Computed values

| formula | space group | system | functional | remark | result |
|---|---|---|---|---|---|
| BaSrTi₂O₆ | Pm, #6 | biaxially strained by +1.6% in the (100) plane | rVV10 | - | directional harmonic mean hole mass ⟨1/m_h*⟩⁻¹ 1.216 m_e |
| BaSrPb2O6 | P4/mmm | - | PBE | - | volume 16 Å^3/atom |
| ScRu | Pm3̄m, #221 | in the ScPt lattice | PBE | - | average nearest-neighbor distance 2.861 angstrom; ⟨d_NN⟩ (Ru site, 8-fold coordination) 2.861 angstrom |
| NbWS₄ | Cm, #8 | biaxially strained by +2% in the (100) plane | SCAN | - | mean density of states in a window of roughly ±0.2 eV centred on E_F 0.374 states/eV per atom |
| Pb₂AlNbO₆ | P4/mmm, #123 | - | PBE | - | arithmetic mean of the Voigt and Reuss shear moduli 97.04 GPa; modulus of elasticity (Hill average) 244.6 GPa; elastic tensor component C11 307.0 GPa; elastic tensor component C12 106.5 GPa; elastic tensor component C13 111.5 GPa |
| ZnTe | P6₄22, #181 | biaxially strained by +1.5% in the (0001) plane | PBEsol | - | strain energy E_s 2.802 meV/atom; avg. in-plane stress (+ = tension) 1.252 GPa |
| ScAlN₂ | R3̄m, #166 | - | PBEsol | - | theoretical electronic band gap 0.6 eV |
| AgCuAl₂ | Pmmm, #47 | in the AgCuIn₂ lattice | PBE | - | mean density of states in a window of roughly ±0.2 eV centred on E_F 0.362 states/eV per atom; avg. Fermi velocity v_F 9.084 10⁵ m/s |
| BaLaGaO4 | I4mm | +3% uniaxial strain along [001], other dimensions held | PBEsol | - | theoretical E_g^dir 2.963 eV |
| Pt₄Mn₃Al | Im3̄m, #229 | in the Ni₄Mn₃Al lattice | PBE | - | magnetization M 1.4 Bohr magnetons per atom |
| NiCu | P6̄m2, #187 | - | PBEsol | - | volume 11 Å^3/atom |
| CdV₂Se₄ | Fd3̄m, #227 | - | MACE-MPA-0 (machine-learned potential) | without LO-TO splitting | ω_max(Γ) 224 cm-1 |
| HfZrN2 | P-6m2 | +3% biaxial strain in the (0001) plane | PET-MAD-S 1.6 (machine-learned potential) | - | volume 12 Å^3/atom |
| HfZr₂TiN₄ | Imma, #74 | ordered, space group Imma, 62% unlike pairs | r2SCAN | - | mean density of states in a window of roughly ±0.4 eV centred on E_F 0.374 states/eV per atom |
| Zn3BiPAs2 | P-6m2 | - | PET-MAD-S 1.6 (machine-learned potential) | - | volume 26 Å^3/atom |
| MgCuO2 | P3m1 | P3m1 order with 25% unlike pairs | r2SCAN | - | magnetization M 0.2 Bohr magnetons per atom |